Pu3Al (P4mm), biaxial ε_∥ = +1.2%, (001) plane by DFT (PBEsol) → strain component in the direction normal to (001) -2.111 %
ordered Ta0.5Nb0.5W3 (P4/mmm), biaxial ε_∥ = +1%, (001) plane by r2SCAN meta-GGA → strain component in the direction normal to (001) -0.725 %
CdSnZn2Te4 (I-4), biaxial ε_∥ = +0.75%, (001) plane by HSE06 hybrid DFT → strain component in the direction normal to (001) -1.118 %
YbScRh2Te2 (P-4m2), biaxial ε_∥ = -0.5%, (001) plane by r2SCAN meta-GGA → strain component in the direction normal to (001) 0.430 %
MgCd2Zn2O5 (I-4m2), biaxial ε_∥ = +0.8%, (001) plane by r2SCAN meta-GGA → strain component in the direction normal to (001) -1.289 %
AgPbSeF (P4/nmm), biaxial ε_∥ = -1%, (001) plane by HSE06 hybrid DFT → strain component in the direction normal to (001) 1.278 %
ordered W1.5Mo1.5Pt (P-4m2), biaxial ε_∥ = +1.2%, (001) plane by r2SCAN meta-GGA → strain component in the direction normal to (001) -1.533 %
BaVNiP2 (I-4m2), biaxial ε_∥ = -1%, (001) plane by DFT (PBEsol) → strain component in the direction normal to (001) 1.019 %
Ag3PS4 (I-42m), biaxial ε_∥ = -2%, (001) plane by HSE06 hybrid DFT → strain component in the direction normal to (001) 2.789 %
PtRhCo8 (P4/m), +3% biaxial strain in the (001) plane by r2SCAN meta-GGA → strain component in the direction normal to (001) -4.543 %
Ca3W2N6 (I4/mmm), biaxial ε_∥ = -1%, (001) plane by r2SCAN meta-GGA → strain component in the direction normal to (001) 0.782 %
NaCaIrH6 (P4/nmm), biaxial ε_∥ = -0.8%, (001) plane by HSE06 hybrid DFT → strain component in the direction normal to (001) 0.439 %
Y2Pt2In (P4/mbm), biaxial ε_∥ = +1.5%, (001) plane by r2SCAN meta-GGA → strain component in the direction normal to (001) -1.458 %
Ca2FeO3Cl (P4/nmm), +2% biaxial strain in the (001) plane by r2SCAN meta-GGA → strain component in the direction normal to (001) -2.047 %
V3Ta5 (P4/mmm), biaxial ε_∥ = +1%, (001) plane by r2SCAN meta-GGA → strain component in the direction normal to (001) -1.076 %
Ba2Nb5O9 (P4/mmm), biaxial ε_∥ = +3%, (001) plane by r2SCAN meta-GGA → strain component in the direction normal to (001) -1.858 %
Ba2TiSnS6 (P4mm), -1.6% biaxial strain in the (001) plane by r2SCAN meta-GGA → strain component in the direction normal to (001) 3.107 %
WFe2Ni (P4/mmm), biaxial ε_∥ = +0.8%, (001) plane by DFT (PBEsol) → strain component in the direction normal to (001) -1.038 %
Mg2GeO4 (I-42d), biaxial ε_∥ = +1.5%, (001) plane by HSE06 hybrid DFT → strain component in the direction normal to (001) -1.619 %
Sc2ZrPd (P4/mmm), biaxial ε_∥ = +1%, (001) plane by r2SCAN meta-GGA → strain component in the direction normal to (001) -1.205 %
Sm4SbSe3 (I4/mmm), biaxial ε_∥ = -3%, (001) plane by DFT (PBEsol) → strain component in the direction normal to (001) 0.213 %
Cs2AgCuBr6 (I4/mmm), biaxial ε_∥ = +2%, (001) plane by r2SCAN meta-GGA → strain component in the direction normal to (001) -0.885 %
SmAg2Ge2 (I4/mmm), biaxial ε_∥ = +2%, (001) plane by DFT (PBEsol) → strain component in the direction normal to (001) -1.807 %
NbAlMo6 (P4/mmm), biaxial ε_∥ = +3%, (001) plane by r2SCAN meta-GGA → strain component in the direction normal to (001) -2.796 %
Ti2FeAuCo2Al2 (P-4m2), biaxial ε_∥ = -1.5%, (001) plane by DFT (PBEsol) → strain component in the direction normal to (001) 1.793 %
CrPt5 (P4/mmm), biaxial ε_∥ = -1%, (001) plane by DFT (PBEsol) → strain component in the direction normal to (001) 1.071 %
Ca2Cu6P5 (I4/mmm), biaxial ε_∥ = -2.4%, (001) plane by r2SCAN meta-GGA → strain component in the direction normal to (001) 2.248 %
VCrPt6 (P4/mmm), biaxial ε_∥ = -0.75%, (001) plane by r2SCAN meta-GGA → strain component in the direction normal to (001) 0.763 %
L10 PtFe (P4/mmm), biaxial ε_∥ = -0.8%, (001) plane by DFT (PBEsol) (remark: not the ground state) → strain component in the direction normal to (001) 0.789 %
ordered Sr0.2Ca0.8Ag (P4/mmm), biaxial ε_∥ = -0.5%, (001) plane by r2SCAN meta-GGA → strain component in the direction normal to (001) 0.338 %
V3B2 (P4/mbm), biaxial ε_∥ = +0.8%, (001) plane by r2SCAN meta-GGA → strain component in the direction normal to (001) -0.479 %
Ti3Ru2Ir (I4/mmm), biaxial ε_∥ = +1.2%, (001) plane by r2SCAN meta-GGA → strain component in the direction normal to (001) -0.999 %